DFT results

layered perovskite Sr2VO4, +1.6% biaxial strain in the (100) plane by r2SCAN => electronic density of states near the Fermi level (within about 0.2 eV) 0.278 states/eV per atom, spin polarisation in the vicinity of the Fermi level 98.14 %, largest local spin magnetic moment μ_spin 0.858 μ_B, elastic strain energy 5.657 meV per atom, avg. in-plane stress (+ = tension) 4.210 GPa
TaFeIr2 in I-4m2 by r2SCAN (remark: not the ground state; doubtful) => magnetic moment per atom 0.81 μB/atom